[r²SCAN] La5ThTaO12 (space group P1), (20-1)-oriented surface: E_surf = 0.8 J/m2
[the study of doping limits (r²SCAN, against HSE06's band edges)] AgGeSiP3 (space group Cc): p-type pinning level E_pin − E_VBM = -0.26 eV, n-type doping limit below the CBM = -0.43 eV, higher of the two doping limits, each measured into the gap from its band edge = -0.26 eV